Calculated properties

DFT (r2SCAN) gives the La-Co-Pt compound La14Co3Pt6 in P3m1 a mean Bader basin volume (La) of 25.4 Å³, a mean Bader basin volume (Co) of 26.1 Å³ and a mean Bader basin volume (Pt) of 34.1 Å³.
DFT (r2SCAN) gives SrCuAs in I41md an energy of formation of -0.89 eV/atom.
r²SCAN shifted to the HSE06 gap gives thallium scandium chromium oxide (TlScCr2O8) in P-3m1 a refractive index at 589 nm (across c) of 2.16 and a refractive index at 589 nm (along c) of 2.15.
r²SCAN+rVV10 gives Li2Tl2GeTe4 in Fmm2 a distance to the next valence band of 0.30 eV.